HSE06 run on orthorhombic RbPd2F5 in Imma, neutral Pd vacancy defect (4-fold site), 32-atom cell finished: density of states within about 0.4 eV of the Fermi level = 0.051 states/eV per atom
r²SCAN run on rhombohedral Mg2RuGa3 in R-3m, Zn substituting for Ga, 1 in 12 finished: density of states within about 0.4 eV of the Fermi level = 0.371 states/eV per atom